Calculated properties

r2SCAN+rVV10 predicts that a Sn atom (in a molecule with no bond to the surface; bonded to 4 N) of intact adsorbed Sn(NMe2)4 on β-Si3N4(0001) with 6.0 NH2 and 6.0 NH per nm² (coverage 0.67 per nm²) has a smallest bond length d(Sn–N) of 2.02 Å, a max. Sn-N bond distance of 2.05 Å and a height h above the top non-H atom of the adsorbate-free slab of 3.7 Å.